Relaxed structures from a DFT study of the aqueous cleavage of the B-O bond of BF2-OSi(OH)3 (a cluster model of borosilicate glass) by HF with HCl; 3 further explicit waters, its parts already together

They can include metastable forms and fragments. Learned potentials proposed many of the starting structures.

The reactants' complex (1 B, 1 Cl, 3 F, 11 H, 7 O and 1 Si atoms, singlet), relaxed in B3LYP-D4 in a continuum of water:
24
pbc="F F F"
O 0.513 1.742 2.008
Si -0.664 0.635 2.009
O -1.662 0.891 3.263
O -1.408 0.639 0.541
O -0.123 -0.899 2.284
B 0.446 -1.863 1.544
F 0.503 -3.119 1.993
F 1.098 -1.602 0.404
F 0.042 -0.269 -3.258
Cl -2.194 -2.215 -0.014
O -0.148 1.569 -1.542
O 2.058 2.013 -0.253
O -0.35 -2.432 -2.407
H 1.113 1.842 1.23
H -2.075 1.76 3.38
H -1.804 -0.241 0.27
H -0.13 -1.274 -2.854
H 2.491 2.873 -0.387
H -0.06 0.827 -2.231
H -0.702 1.215 -0.768
H 2.757 1.346 -0.364
H 0.77 1.759 -1.15
H 0.482 -2.822 -2.089
H -0.953 -2.377 -1.607

The products' complex (1 B, 1 Cl, 3 F, 11 H, 7 O and 1 Si atoms, singlet), relaxed in B3LYP-D4 in a continuum of water:
24
pbc="F F F"
O 0.452 3.185 1.916
Si 0.307 1.658 1.378
O -1.012 0.977 2.044
O 1.711 0.888 1.79
O 0.288 1.521 -0.253
B -2.116 -0.553 -2.058
F -1.8 -0.397 -3.4
F -3.358 -1.137 -1.866
F -2.062 0.698 -1.397
Cl -1.082 -2.138 1.484
O 1.812 -1.562 0.869
O 1.388 -0.665 -1.511
O -1.076 -1.482 -1.462
H -0.303 3.792 1.88
H -1.154 0.012 1.898
H 2.093 1.036 2.67
H 1.774 -1.344 -0.127
H -0.573 1.337 -0.683
H 1.903 -0.655 1.314
H 0.884 -1.886 1.115
H 1.975 -0.661 -2.284
H 1.237 0.27 -1.236
H -1.176 -1.698 -0.482
H -0.111 -1.197 -1.599

An intermediate (1 B, 1 Cl, 3 F, 11 H, 7 O and 1 Si atoms, singlet), relaxed in B3LYP-D4 in a continuum of water:
24
pbc="F F F"
O 1.066 -1.084 2.223
Si 1.61 -0.191 0.982
O 3.23 -0.23 1.112
O 1.017 1.36 1.057
O 1.032 -0.771 -0.43
B 1.437 -0.406 -1.793
F 1.344 -1.528 -2.626
F 0.581 0.618 -2.306
F 2.758 0.093 -1.792
Cl -2.1 -0.988 2.473
O -1.59 1.562 0.907
O -2.01 0.665 -1.479
O -1.432 -1.628 -0.41
H 0.102 -1.085 2.422
H 3.75 0.029 0.335
H 1.372 1.963 1.732
H -0.433 -1.42 -0.415
H -1.829 1.299 -0.052
H -0.576 1.594 0.95
H -1.86 0.783 1.491
H -2.735 0.951 -2.058
H -1.168 0.786 -1.969
H -1.836 -0.838 -0.903
H -1.732 -1.536 0.552

An intermediate (1 B, 1 Cl, 3 F, 11 H, 7 O and 1 Si atoms, singlet), relaxed in B3LYP-D4 in a continuum of water:
24
pbc="F F F"
O 1.725 -0.589 -0.709
Si 1.327 0.956 -0.444
O 2.287 1.98 -1.25
O 1.344 1.431 1.094
O -0.285 1.158 -0.983
B -0.815 0.93 -2.402
F 0.302 0.791 -3.221
F -1.592 2.019 -2.753
F -1.583 -0.244 -2.398
Cl -2.404 1.52 0.934
O -0.53 -2.125 -0.579
O -1.326 -1.171 1.677
O 0.808 -0.465 2.977
H 1.012 -1.271 -0.664
H 2.367 1.894 -2.213
H 1.181 0.774 1.815
H -1.051 -1.717 -1.299
H -1.753 -0.28 1.449
H -1.031 -1.597 0.792
H -1.037 1.338 -0.281
H -0.489 -0.957 2.216
H -0.584 -3.086 -0.706
H 0.629 -0.145 3.877
H 1.5 -1.142 3.071
